At the DFT (r2SCAN) level, HfZr$_2$(10$\bar{1}$0) (P6/mmm) (film thickness 4.3 Å) shows a surface energy of 2.05 J/m².
At the DFT (r2SCAN) level, the (100) surface of LaScIn (P4/nmm) (9.4 Å film) (remark: doubtful: the cells may differ in a second way, such as a distortion that only some of them made, so their differences needn't come from the stated change) shows a surface energy of 1.05 J/m².
At the DFT (PBEsol) level, MnRuIrGe(110) (F$\bar{4}$3m) (film thickness 4.2 Å) shows a surface energy of 2.06 J/m².
At the AM05 level, YBiSe(100) (P4/nmm) (film thickness 4.2 Å) (remark: doubtful: it includes the strain energy of another functional's geometry) shows a surface energy of 0.29 J/m².
At the DFT (PBEsol) level, CoNi$_2$Se$_4$(010) (C2/m) (film thickness 7.2 Å) shows a surface energy of 0.66 J/m².
At the DFT (r2SCAN) level, the (100) surface of Cs2HgSnTe4 (I-42m) (13.5 Å film) shows a surface energy of 0.18 J/m².
According to SevenNet-0 (machine-learned potential), the (10-11) surface of hexagonal FeGe (P6/mmm) (10.6 Å film) has a surface energy of 1.47 J/m².
According to DFT-LDA, the (101) surface of Au2In (I4/mcm) (6.8 Å film) (remark: doubtful: it includes the strain energy of another functional's geometry) has a surface energy of 1.01 J/m².
At the PET-OMAD-S (machine-learned potential) level, the (10-10) surface of PdZn5 (P-62m) (4.1 Å film) shows a surface energy of 1.25 J/m².
According to mBEEF, BaAg$_2$(11$\bar{2}$0) (P6/mmm) (film thickness 12.0 Å) (remark: doubtful: it includes the strain energy of another functional's geometry) has a surface energy of 0.56 J/m².
At the hybrid DFT (HSE06) level, YAgSe$_2$(100) (P$\bar{4}$2$_1$m) (film thickness 13.2 Å) shows a surface energy of 0.48 J/m².
At the MACE-MPA-0+D3(BJ) (machine-learned potential) level, BeHgS$_2$(110) (I$\bar{4}$2d) (film thickness 3.8 Å) shows a surface energy of 0.57 J/m².
At the hybrid DFT (HSE06) level, Mg$_6$AuBi$_2$(10$\bar{1}$0) (P$\bar{6}$2m) (film thickness 19.8 Å) (remark: doubtful: it includes the strain energy of another functional's geometry) shows a surface energy of 0.46 J/m².
At the DFT (r2SCAN) level, Ti$_4$O$_5$(001) (I4/m) (film thickness 8.3 Å) shows a surface energy of 1.06 J/m².
According to DFT (r2SCAN), the (110) surface of Sc3RhCo2 (P4/mmm) (8.8 Å film) has a surface energy of 1.88 J/m².
According to DFT (r2SCAN), CoNi$_5$(110) (P4/mmm) (film thickness 6.9 Å) (remark: doubtful: it includes the strain energy of another functional's geometry) has a surface energy of 2.55 J/m².
According to MS2, BeGeAs$_2$(110) (I$\bar{4}$2d) (film thickness 3.8 Å) (remark: doubtful: it includes the strain energy of another functional's geometry) has a surface energy of 0.78 J/m².
According to r2SCAN+rVV10, double perovskite SFRO(100) (I4/m) (film thickness 8.3 Å) (remark: doubtful: it includes the strain energy of another functional's geometry) has a surface energy of 1.51 J/m².
At the MACE-MPA-0 (machine-learned potential) level, the (100) surface of ScMo5 (C2/m) (4.8 Å film) shows a surface energy of 3.27 J/m².
At the DFT (r2SCAN) level, La$_3$Cu$_4$P$_4$O$_2$(101) (I4/mmm) (film thickness 7.9 Å) shows a surface energy of 1.04 J/m².
At the DFT (r2SCAN) level, MgCu$_2$SiSSe$_3$(010) (Cm) (film thickness 11.9 Å) shows a surface energy of 0.60 J/m².
At the DFT (r2SCAN) level, the (10-10) surface of Hf2AsP (R-3m) (4.3 Å film) (remark: doubtful: it includes the strain energy of another functional's geometry) shows a surface energy of 1.29 J/m².
According to hybrid DFT (HSE06), PtAl$_4$Si(10$\bar{1}$0) (R$\bar{3}$m) (film thickness 6.1 Å) (remark: doubtful: it includes the strain energy of another functional's geometry) has a surface energy of 1.27 J/m².
According to MACE-MPA-0 (machine-learned potential), Rb$_3$As$_2$(110) (C2/c) (film thickness 18.9 Å) has a surface energy of 0.18 J/m².